Calculated properties

(110)-stacked superlattice of perovskite-structured BaTiO₃ and BaSnO₃, 1 and 1 cation planes in turn, stress-free, space group P4mm, pseudocubic axes a ≤ b, single domain at 0 K and fixed strain
functional: r²SCAN+rVV10 with PBEsol's Born charges and ε∞
remark: this method missed its lab check
mean static permittivity: 25.8
static permittivity normal to the layers: 29.0
static permittivity along a: 29.0
static permittivity along b: 29.0
static permittivity along c: 19.3

polar orthorhombic ZrO₂ (space group Pca2_1) with 6.25% of the cations replaced by Y and 3.12% of the anions replaced by H, stress-free, one quasi-random Zr30Y2O62H2 cell
functional: HSE
mean static permittivity (at fixed strain): 24.5
static permittivity along the long axis a (at fixed strain): 20.5
static permittivity along b (at fixed strain): 25.9
static permittivity along the polar axis c (at fixed strain): 27.0

cation-codoped polar orthorhombic HfO₂ containing Sc (6.25% of cation sites) and V (6.25% of cation sites), stress-free, one quasi-random Hf28Sc2V2O64 cell
functional: HSE
mean static permittivity (at fixed strain): 27.0
static permittivity along the long axis a (at fixed strain): 21.0
static permittivity along b (at fixed strain): 30.0
static permittivity along the polar axis c (at fixed strain): 30.1

La/W co-doped tetragonal ZrO₂ (P42/nmc) with 12.5% La and 6.25% W on the cation sites, stress-free, one quasi-random Zr26La4W2O64 cell
functional: HSE
remark: the same calculation in r2SCAN+rVV10 missed its lab check; the tetragonal cell is distorted, and is tetragonal only on average; the cell is held, and may deform if free; functionals disagree widely
mean static permittivity (at fixed strain): 49.0
lowest principal static permittivity (at fixed strain): 23.8
middle principal static permittivity (at fixed strain): 53.9
highest principal static permittivity (at fixed strain): 69.2

P21/c monoclinic phase of ZrO₂ with Ca dopants on 6.25% of cation sites and Mo co-dopants on 6.25%, stress-free, one quasi-random Zr28Ca2Mo2O64 cell
functional: GGA-PBEsol
mean static permittivity (at fixed strain): 22.6
lowest principal static permittivity (at fixed strain): 18.2
middle principal static permittivity (at fixed strain): 24.1
highest principal static permittivity (at fixed strain): 25.6

Si/Ti co-doped tetragonal HfO₂ (P42/nmc) with 6.25% Si and 6.25% Ti on the cation sites, stress-free, one quasi-random Hf28Si2Ti2O64 cell
functional: GGA-PBEsol
remark: the same calculation in r2SCAN+rVV10 missed its lab check; the tetragonal cell is distorted, and is tetragonal only on average; the cell is held, and may deform if free
mean static permittivity (at fixed strain): 50.6
lowest principal static permittivity (at fixed strain): 19.9
middle principal static permittivity (at fixed strain): 63.3
highest principal static permittivity (at fixed strain): 68.7

(110)-stacked superlattice of perovskite-structured CaTiO₃ and CaZrO₃, 1 and 1 cation planes in turn, stress-free, space group P21/c, pseudocubic axes a ≤ b, single domain at 0 K and fixed strain
functional: DFT-LDA
remark: the same calculation in r2SCAN+rVV10 missed its lab check; r2SCAN+rVV10 overestimates undoped CaTiO3's permittivity
mean static permittivity: 32.8
static permittivity normal to the layers: 35.0
static permittivity along a: 35.1
static permittivity along b: 36.6
static permittivity along c: 26.6

cation-codoped polar orthorhombic Hf₀.₅Zr₀.₅O₂ containing La (6.25% of cation sites) and W (3.12% of cation sites), stress-free, one quasi-random Zr15Hf14La2WO64 cell
functional: HSE
mean static permittivity (at fixed strain): 26.1
static permittivity along the long axis a (at fixed strain): 21.4
static permittivity along b (at fixed strain): 29.1
static permittivity along the polar axis c (at fixed strain): 27.8

SrZrO₃-based perovskite alloy with 1 Nb on the Zr sublattice and 1 N on the O sublattice per 8 formula units, lowest arrangement found, stress-free, space group P1, pseudocubic axes a ≤ b ≤ c, single domain at 0 K and fixed strain
functional: GGA-PBEsol
remark: the same calculation in r2SCAN+rVV10 missed its lab check; the cell is polar, so this may be a frozen ferroelectric's response
mean static permittivity: 41.8
static permittivity along a: 46.0
static permittivity along b: 41.4
static permittivity along c: 37.9

cation-codoped polar orthorhombic HfO₂ containing Ca (3.12% of cation sites) and Ta (6.25% of cation sites), stress-free, one quasi-random Hf29Ta2CaO64 cell
functional: r²SCAN+rVV10
mean static permittivity (at fixed strain): 21.5
static permittivity along the long axis a (at fixed strain): 19.2
static permittivity along b (at fixed strain): 23.6
static permittivity along the polar axis c (at fixed strain): 21.6

Hf₀.₅Zr₀.₅O₂:Pr (Pca2₁, 6.25% cation-site substitution, 1.56% of O sites vacant for charge balance), stress-free, one quasi-random Hf15Zr15Pr2O63 cell
functional: GGA-PBEsol
mean static permittivity (at fixed strain): 24.9
static permittivity along the long axis a (at fixed strain): 21.7
static permittivity along b (at fixed strain): 26.6
static permittivity along the polar axis c (at fixed strain): 26.4

perovskite SrTiO3 with 2 Bi for Sr and 2 Sc for Ti in 8 formula units, one quasi-random cell, stress-free, space group Cc, pseudocubic axes a ≤ b ≤ c, single domain at 0 K and fixed strain
functional: r²SCAN+rVV10 with PBEsol's Born charges and ε∞
remark: this method missed its lab check; the cell is polar, so this may be a frozen ferroelectric's response; omits the quantum motion that keeps real SrTiO3 non-polar
mean static permittivity: 61.6
static permittivity along a: 105
static permittivity along b: 39.7
static permittivity along c: 39.7

Mg/Ta co-doped tetragonal Hf₀.₅Zr₀.₅O₂ (P42/nmc) with 3.12% Mg and 6.25% Ta on the cation sites, stress-free, one quasi-random Zr15Hf14Ta2MgO64 cell
functional: HSE
remark: the same calculation in r2SCAN+rVV10 missed its lab check; the tetragonal cell is distorted, and is tetragonal only on average; functionals disagree widely
mean static permittivity (at fixed strain): 39.3
lowest principal static permittivity (at fixed strain): 19.0
middle principal static permittivity (at fixed strain): 45.9
highest principal static permittivity (at fixed strain): 53.0

Pca21 La:HfO₂ (12.5% La on the cation sublattice, 3.12% compensating V_O on the O sublattice, dopants filling adjacent (001) cation planes in sequence), stress-free, Hf28La4O62 cell
functional: r²SCAN+rVV10
remark: the polar phase is strongly distorted
mean static permittivity (at fixed strain): 22.8
static permittivity along the long axis a (at fixed strain): 22.1
static permittivity along b (at fixed strain): 23.1
static permittivity along the polar axis c (at fixed strain): 23.3

Al,H-codoped monoclinic Hf₀.₅Zr₀.₅O₂ (P21/c) with Al on 3.12% of cation sites and H on 1.56% of anion sites, stress-free, one quasi-random Zr16Hf15AlO63H cell
functional: GGA-PBEsol
mean static permittivity (at fixed strain): 19.0
lowest principal static permittivity (at fixed strain): 15.6
middle principal static permittivity (at fixed strain): 19.8
highest principal static permittivity (at fixed strain): 21.5

Hf₀.₅Zr₀.₅O₂:Li (Pca2₁, 6.25% cation-site substitution, 4.69% of O sites vacant for charge balance), stress-free, one quasi-random Hf15Zr15Li2O61 cell
functional: r²SCAN+rVV10
remark: the polar phase is strongly distorted; linear only in small fields
mean static permittivity (at fixed strain): 33.1
static permittivity along the long axis a (at fixed strain): 20.4
static permittivity along b (at fixed strain): 25.7
static permittivity along the polar axis c (at fixed strain): 53.3

monoclinic (P21/c) Hf0.5Zr0.5O2 with Pr on 12.5% of the cation sites and compensating vacancies on 3.12% of the O sites, stress-free, one quasi-random Hf14Zr14Pr4O62 cell
functional: HSE
mean static permittivity (at fixed strain): 18.9
lowest principal static permittivity (at fixed strain): 16.4
middle principal static permittivity (at fixed strain): 19.3
highest principal static permittivity (at fixed strain): 20.9

P21/c monoclinic phase of ZrO₂ with Tb dopants at 12.5% of cation sites and charge-neutralizing O vacancies at 3.12% of sites, stress-free, one quasi-random Zr28Tb4O62 cell
functional: DFT-LDA
mean static permittivity (at fixed strain): 19.1
lowest principal static permittivity (at fixed strain): 16.4
middle principal static permittivity (at fixed strain): 19.6
highest principal static permittivity (at fixed strain): 21.4

polar orthorhombic (Pca21) HfO2 with Se on 6.25% of the anion sites, stress-free, Hf32O60Se4 cell
functional: r²SCAN+rVV10
mean static permittivity (at fixed strain): 24.4
static permittivity along the long axis a (at fixed strain): 23.6
static permittivity along b (at fixed strain): 24.1
static permittivity along the polar axis c (at fixed strain): 25.3

monoclinic (P21/c) HfO2 with Pr on 18.8% of the cation sites and compensating vacancies on 4.69% of the O sites, stress-free, one quasi-random Hf26Pr6O61 cell
functional: GGA-PBEsol
mean static permittivity (at fixed strain): 19.3
lowest principal static permittivity (at fixed strain): 17.0
middle principal static permittivity (at fixed strain): 19.5
highest principal static permittivity (at fixed strain): 21.4

Hf₀.₅Zr₀.₅O₂:Ag (Pca2₁, 6.25% cation-site substitution, 4.69% of O sites vacant for charge balance), stress-free, one quasi-random Hf15Zr15Ag2O61 cell
functional: GGA-PBEsol
mean static permittivity (at fixed strain): 26.5
static permittivity along the long axis a (at fixed strain): 22.4
static permittivity along b (at fixed strain): 26.3
static permittivity along the polar axis c (at fixed strain): 30.9

t-ZrO₂:Y (P42/nmc) with 12.5% Y on the cation sublattice and 3.12% charge-compensating V_O on the O sublattice, clamped to the polar phase's (001) plane at -2% biaxial strain, in its own lowest orientation, one quasi-random Zr28Y4O62 cell
functional: GGA-PBEsol
remark: the same calculation in r2SCAN+rVV10 missed its lab check
mean static permittivity (at fixed strain): 34.8
static permittivity normal to the film (at fixed strain, with its fourfold axis along the film's normal): 26.1
lowest principal static permittivity (at fixed strain): 26.1
middle principal static permittivity (at fixed strain): 36.7
highest principal static permittivity (at fixed strain): 41.7

t-Hf₀.₂₅Zr₀.₇₅O₂:La (P42/nmc) with 12.5% La on the cation sublattice and 3.12% charge-compensating V_O on the O sublattice, stress-free, one quasi-random Zr21Hf7La4O62 cell
functional: r²SCAN
remark: the same calculation in r2SCAN+rVV10 missed its lab check; the tetragonal cell is distorted, and is tetragonal only on average
mean static permittivity (at fixed strain): 35.7
lowest principal static permittivity (at fixed strain): 29.9
middle principal static permittivity (at fixed strain): 34.7
highest principal static permittivity (at fixed strain): 42.4

Zn/Sb co-substituted anatase TiO₂ with 4 Zn and 8 Sb on the Ti sublattice per 12 f.u., lowest arrangement found, stress-free, space group Cm, the ideal anatase cell's axes a ≤ b, single domain at 0 K and fixed strain
functional: r²SCAN+rVV10 with PBEsol's Born charges and ε∞
remark: this method missed its lab check
mean static permittivity: 10.7
static permittivity along a: 11.2
static permittivity along b: 11.2
static permittivity along c: 9.68

a (001) superlattice of perovskite SrTiO3 and SrHfO3, 1 and 3 cation planes in turn, stress-free, space group Pc, pseudocubic axes a ≤ b, single domain at 0 K and fixed strain
functional: r²SCAN+rVV10 with PBEsol's Born charges and ε∞
remark: not checked against measurements; the cell is polar, so this may be a frozen ferroelectric's response; omits the quantum motion that keeps real SrTiO3 non-polar
mean static permittivity: 31.0
static permittivity normal to the layers: 34.0
static permittivity along a: 29.6
static permittivity along b: 29.6
static permittivity along c: 34.0

anatase TiO₂ co-doped with 1 Er substituting for Ti and 1 interstitial H per 16 formula units, lowest arrangement found, stress-free, space group Pm, the ideal anatase cell's axes a ≤ b, single domain at 0 K and fixed strain
functional: GGA-PBEsol
remark: the same calculation in r2SCAN+rVV10 missed its lab check
mean static permittivity: 48.8
static permittivity along a: 60.4
static permittivity along b: 57.6
static permittivity along c: 28.4